a-GeSe, reaction Ge-Se + H2 → Ge-H + H-Se of one molecule with one Ge-Se bond, representative scissile bond of 2.52 Å, attacked Ge center 3-fold coordinated by Se, departing Se 2-fold by Ge with a bond angle of 109° | transition-state theory on r²SCAN+rVV10 (remark: not checked against measurements; a learned potential made the glass; the attacked bond doesn't fully break; includes a lasting rearrangement of the glass; no tunnelling or back reaction) | log10 of the reaction rate per bond in s⁻¹ at 400 °C, in equilibrium with the gas at 1 bar -5.2 | log10 of the reaction rate per bond in s⁻¹ at 900 °C, in equilibrium with the gas at 1 bar 0.2
amorphous Hf2Si2O5N2, reaction Hf-O + H2 → Hf-H + H-O of one molecule with one Hf-O bond, at one 2.11 Å bond picked as typical, with the attacked Hf bonded to 4 O and 2 N, and the leaving O to 1 Si and 2 Hf at angles of 97° and 100° to the bond | transition-state theory on r²SCAN+rVV10 (remark: not checked against measurements; a learned potential made the glass; other bonds change too; may be several orders of magnitude too high; the search is unsure in glasses with a metal; no tunnelling or back reaction) | log10 of the reaction rate per bond in s⁻¹ at 25 °C, in equilibrium with the gas at 1 bar -38.6